RPBE run on nickel-containing Σ = 13 (431)[-111] symmetrical tilt boundary in body-centred cubic Mo, solute coverage 0.99 atoms/nm² (remark: the same calculation in r2SCAN missed its lab check) finished: energy change on moving the solute from its most stable bulk Mo site to the most stable segregation site (negative if bound) = -0.90 eV